Simulation summary

Formula  Symmetry  System  Theory  Remark  Result
hexagonal Ti₂AlC  P6₃/mmc, #194  V_C–O complex, relative to the defect-free crystal, O adjacent to 6 Ti, H₂O as O source and H₂ as by-product, pure C as reservoir for the removed C  PBEsol on rescaled r2SCAN geometries  not checked against measurements  solution energy E_sol excluding zero-point energy -1.13 eV; dissolution energy with r2SCAN zero-point correction -1.35 eV
amorphous Ga-Zn oxide (Ga:Zn = 5:1)  -  Zn atom (neighbours O at 1.94, 1.94, 2.07 and 2.20 Å; nearest metal Ga at 3.12 Å; 2.19 Å from the defect) at an O vacancy (charge +1; the missing O was bonded to 3 Ga and 1 Zn; nearest metals Ga at 1.6 Å, Zn at 2.2 Å, Ga at 2.5 Å, Ga at 2.5 Å and Ga at 3.2 Å)  HSE06 on r2SCAN geometries  a learned potential made the glass; this form is never the stable one in HSE06  atomic s spin population ρ_s in the PAW sphere 0.002 electrons; on-site p spin magnetisation within the PAW radius 0.003 electrons; d spin density integrated over the atom's PAW sphere 0.005 electrons